DFT results

a free-standing (011) film of 8 cation layers cut from polar orthorhombic (Pca21) Hf0.5Zr0.5O2, polar axis c, Hf and Zr in alternate planes, with 1 × (O replaced by 2 Cl) on each face per 37 Å² cell, faces named by its polarization as cut; r²SCAN+rVV10 (remark: not checked against measurements; the film left that phase as it relaxed, and what it became depends on the search); mean cation Bader charge in cation layer 1 (counted from the polarization's positive face) 2.59 e; mean cation Bader charge in cation layer 2 (counted from the polarization's positive face) 2.66 e; mean cation Bader charge in cation layer 3 (counted from the polarization's positive face) 2.67 e; mean cation Bader charge in cation layer 4 (counted from the polarization's positive face) 2.68 e; mean cation Bader charge in cation layer 5 (counted from the polarization's positive face) 2.68 e; mean cation Bader charge in cation layer 6 (counted from the polarization's positive face) 2.68 e
Si<sub>3</sub>H<sub>8</sub>(ads) on Si-terminated t-WSi<sub>2</sub>(112) with preadsorbed Si (9.6 nm⁻²), simulation cell of 1.24 nm² in the surface plane; rev-vdW-DF2; longest Si-H bond length within the adsorbate 1.51 Å; Si-Si bond length within the adsorbate 2.35 Å
otherwise H-covered Si(001)-2×1 with rebonded SB steps, reaction AsH2C(CH3)3(g) → AsHC(CH3)3* + H* (dissociative adsorption) at the two atoms of the upper terrace's last dimer (bare Si and bare Si), 4.73 nm² cell; HSE06-D3(BJ)//r²SCAN+rVV10 (remark: not checked against measurements); adsorption energy before reaction (negative if bound) -1.40 eV; reaction energy (from the separated reactants to the product) -2.71 eV
amorphous Si3N4 with 4.3 NH2 and 4.3 NH per nm², ethanethiol adsorbed, 1.16 nm² cell; optB88-vdW//r²SCAN+rVV10 (remark: not checked against measurements; one patch of a glass that a learned potential made; the slab has a lower form); molecular adsorption energy (negative if bound) -0.74 eV
amorphous Ga-Zn-O with Ga:Zn = 5:1, O atom (bonded to 2 Ga and 1 Zn; 3.90 Å from the defect) at an O vacancy (charge +2; the missing O was bonded to 3 Ga and 1 Zn; nearest metals Ga at 2.1 Å, Ga at 2.3 Å, Ga at 2.8 Å, Zn at 2.9 Å and Ga at 3.1 Å); r2SCAN meta-GGA (remark: such values missed their lab check; a learned potential made the glass; includes a lasting rearrangement of the glass); quadrupole coupling C_Q of ¹⁷O 5.06 MHz; field-gradient asymmetry η 0.65
tetragonal P42/nmc ZrO<sub>2</sub> with Ti substituting 6.25% of the cations, polar-phase (111) in-plane lattice, ε<sub>∥</sub> = -1%, this phase in its lowest-energy epitaxial orientation, single quasirandom Zr<sub>30</sub>Ti<sub>2</sub>O<sub>64</sub> supercell; r2SCAN meta-GGA (remark: not checked against measurements; the tetragonal cell is distorted, and is tetragonal only on average); mean optical permittivity 5.11
C<sub>2</sub>H<sub>2</sub>* → CHC* + H* on Mo(111); r²SCAN+rVV10//rev-vdW-DF2 (remark: not checked against measurements); reaction energy (each species adsorbed separately) -0.39 eV
dissociative electron ionisation of an isolated OF molecule into O⁺, neutral F and 2 outgoing electrons; B2GP-PLYP-D3(BJ)//ωB97X-D3(BJ) (remark: not checked against measurements); thermochemical threshold energy at 0 K 15.68 eV
process W(O)H(g) + e⁻ → WO(g) + H⁺(g) + 2e⁻; B2GP-PLYP-D3(BJ)//ωB97X-D3(BJ) (remark: not checked against measurements; a ground state's spin is unsure); thermochemical threshold energy at 0 K 16.17 eV
near-interface Si_C defect in SiO<sub>2</sub>/4H-SiC(11-20), on the 4H-SiC side, 3.7 Å from interface 2, site with 4 Si nearest neighbors; HSE06 hybrid DFT (remark: one site in one model; a metastable level; includes a wider rearrangement of the stack; not converged with the cell's size; its depth differs with its charge; this method missed its lab check); vertical level above valence band of 4H-SiC (charge +2 to +1) 2.71 eV; relaxation energy after the vertical transition (charge +2 to +1) 0.60 eV; vertical level above valence band of 4H-SiC (charge +1 to +2) 1.24 eV; relaxation energy after the vertical transition (charge +1 to +2) 0.86 eV; mass-weighted displacement ΔQ between the charge states (+2/+1) 3.1 amu^½ Å
gaseous AsH(NCO), name: hydrido(isocyanato)arsenic; ωB97M-V//ωB97X-D3(BJ) (remark: not checked against measurements); adiabatic ionization energy 8.51 eV
Mo(OH)Cl<sub>4</sub>(ads) → MoOCl<sub>4</sub>(ads) + H(ads) on tetragonal MoSi<sub>2</sub>(110) (Mo/Si termination); r²SCAN+rVV10//rev-vdW-DF2 (remark: this method puts whole depositions too far uphill); reaction energy (each species adsorbed separately) 0.30 eV
IrO2 in P42/mnm, interstitial F, under 1 bar each of HF and H2, if no compound forms; r²SCAN+rVV10 on rescaled r²SCAN geometries (remark: not checked against measurements); log10 of the solubility in F atoms per host atom (100 °C) -65.1; log10 of the solubility in F atoms per host atom (400 °C) -38.2; log10 of the solubility in F atoms per host atom (800 °C) -25.6
CaAuIn<sub>2</sub> in Cmcm, no. 63, r2SCAN-optimized geometry with lattice parameters a < c < b; LAK; mean Fermi velocity 8.81 ×10⁵ m/s
4H-SiC, Hg<sub>Si</sub>, h configuration on the Si sublattice, M(q = 0) = 2 μ_B, M(q = -1) = 1 μ_B; DD-r²SCAN; mass-weighted displacement ΔQ between the charge states (0/-1) 1.23 amu^½ Å; largest displacement of an atom between the charge states (0/-1) 0.07 Å
the reaction SiH2CH3* → CH3* + SiH2* on Ni-terminated δ-Ni2Si(100) (axes b < a < c); harmonic transition-state theory on r²SCAN+rVV10//rev-vdW-DF2 (remark: the same calculation in rev-vdW-DF2 missed its lab check on barriers); log10 of the forward rate constant in s⁻¹ (200 °C) 0.9; log10 of the forward rate constant in s⁻¹ (300 °C) 2.9; log10 of the forward rate constant in s⁻¹ (400 °C) 4.4; log10 of the backward rate constant in s⁻¹ (300 °C, per site at unit coverages) 10.3